{"compound": "isolated slab with 12 metal-atom layers built from bulk P21/c ZrO₂ in the (-101) orientation", "system": "bare surfaces", "method": "r2SCAN+rVV10", "remark": "not checked against measurements", "surface excess stress parallel to the cell edge of length 5.23 Å (positive values indicate tension) [N/m]": -3.61, "tension-positive surface stress at right angles to the cell's 5.23 Å side [N/m]": 1.78, "absolute value of the shear surface stress τ_xy with x parallel to the 5.23 Å lattice vector [N/m]": 0.01}